First-principles data

| formula | space group | system | theory | remark | reciprocal of the direction-averaged inverse hole effective mass [mₑ] |
|---|---|---|---|---|---|
| Sc4SiO8 | C2/m | at 1.5 GPa | mBJ | - | 2.598 |
| MgZnSe2 | R-3m | - | LAK | doubtful | 0.655 |